HSE06 hybrid DFT gives Li2MgCdP2 (P-4m2) a m$_e$* of 0.31 mₑ.
r2SCAN meta-GGA predicts that Ca$_4$Zr$_3$O$_{10}$ (I4/mmm) (at a pressure of 2 GPa) has a m$_e$* of 0.55 mₑ.
DFT (PBEsol) gives Cd$_6$ZnS$_2$Se$_5$ (R3m) (-3.6% equibiaxial strain in (0001)) a m$_e$* of 0.06 mₑ.
DFT (PBEsol) gives 2H-LiTaSe$_2$ (P6$_3$/mmc) a m$_e$* of 0.43 mₑ.
r2SCAN meta-GGA gives YLuGe$_2$O$_7$ (C2) a m$_e$* of 0.43 mₑ.
DFT-LDA gives Sn$_2$ZrPbO$_6$ (P4mm) (at a pressure of 7.5 GPa) a m$_e$* of 0.33 mₑ.
r2SCAN meta-GGA predicts that AuAsO2 (C2/m) has a m$_e$* of 0.41 mₑ.
r2SCAN meta-GGA predicts that Ag$_3$AuCd$_2$O$_8$ (P-1) (-3.6% equibiaxial strain in (010)) (remark: doubtful) has a m$_e$* of 1.26 mₑ.
LAK predicts that Si$_2$H$_2$Cl$_4$ (P2$_1$/c) (remark: doubtful) has a m$_e$* of 1.85 mₑ.
optPBE-vdW predicts that InAl$_2$B$_2$Sb$_4$P (Imm2) (lattice parameters set to InAl$_2$B$_2$Sb$_4$As values) has a m$_e$* of 0.19 mₑ.
HSE06 hybrid DFT predicts that Mg$_2$PbSe$_2$Te (Cmc2$_1$) has a m$_e$* of 0.42 mₑ.
DFT (PBEsol) predicts that LiSbS$_2$ (Pnma) (at a pressure of 3 GPa) has a m$_e$* of 0.33 mₑ.
r2SCAN+D3(BJ) gives C$_5$H$_4$N$_2$O$_3$S$_2$ (P-1) (-3.6% equibiaxial strain in (001)) a m$_e$* of 2.34 mₑ.
r2SCAN+D3(BJ) predicts that C$_4$H$_5$N$_3$O$_2$ (P1) (under uniaxial strain of +2% in the [010] direction) (remark: doubtful) has a m$_e$* of 3.49 mₑ.
mBEEF gives Al$_8$P$_2$As$_4$BiSb (I-42m) a m$_e$* of 0.33 mₑ.
HLE17 gives CdAlSbSe (R3m) a m$_e$* of 0.13 mₑ.
DFT (PBEsol) gives SrPbMgH6 (P3m1) a m$_e$* of 0.27 mₑ.
DFT (PBEsol) gives rosiaite-type PbSb$_2$O$_6$ a m$_e$* of 0.40 mₑ.
DFT (PBEsol) predicts that InSeO3Cl (P21/m, #11) has a m$_e$* of 0.45 mₑ.
TASK gives TeSe$_3$O (P1) a m$_e$* of 1.09 mₑ.
DFT-LDA gives urea (CH4N2O) (P-421m) a m$_e$* of 0.79 mₑ.
r2SCAN meta-GGA predicts that InSbF$_6$ (C2/m) (under uniaxial strain of -1.5% in the [100] direction) has a m$_e$* of 0.62 mₑ.
AM05 gives Cs$_3$CrO$_8$ (I-42m) a m$_e$* of 3.48 mₑ.
rev-vdW-DF2 gives In7GaSe4S4 (P3m1) (+1.5% uniaxial strain along [0001], other dimensions held) a m$_e$* of 0.12 mₑ.